First-principles data

| formula | symmetry | system | method | remark | result |
|---|---|---|---|---|---|
| Cd₂ScLaCs₂S₆ | Amm2, orthorhombic | superlattice with a 2 + 2 repeat | DFT-r2SCAN | - | median of the optical transition energies 6.106 eV |
| zirconium tantalum nitride (ZrTa₂N) | P4/nmm, tetragonal | - | DFT-PBEsol | - | spectral reflectance at 589 nm 56.32 %; index of refraction at 589 nm 2.565; index of refraction at 193 nm 1.885; optical extinction coefficient at a wavelength of 193 nm 2.588 |
| Al2NbVO8 | Pmma | 2 + 2 superlattice | DFT-HSE06 | - | atomic volume 11 Å³/atom |
| TaTiCo2Pt2Al2 | Pmm2 | 1 + 1 superlattice | WC | - | mean density of states in a window of roughly ±0.4 eV centred on EF 0.771 states/eV per atom |
| intermetallic IrIn₂Sn₂ | Aea2, orthorhombic | superlattice with a 1 + 1 repeat | PET-MAD-S 1.6 (machine-learned potential) | - | Voigt–Reuss–Hill shear modulus 38.82 GPa; Young's modulus E in the Hill approximation 99.97 GPa; highest Γ-point phonon frequency of the simulation cell 192.4 cm^-1; Poisson's ratio (Hill) 0.287; longitudinal wave velocity of the polycrystalline aggregate 3.793 km/s; transverse acoustic velocity vT in polycrystalline form 2.071 km/s |
| potassium aluminum indium antimonide (K₂AlInSb₂) | Cm, monoclinic | superlattice with a 3 + 3 repeat | PET-OMAD-S (machine-learned potential) | - | formation energy per atom -0.3 eV/atom |
| K₆OSeS | P3̄m1, trigonal | superlattice with a 2 + 2 repeat | DFT-HSE06 | - | calculated electronic band gap 2.9 eV |
| Mo2SiP | P21/c | 2 + 2 superlattice | rMS-RPBEl | doubtful: it includes the strain energy of another functional's geometry | formation energy per atom -0.4 eV/atom |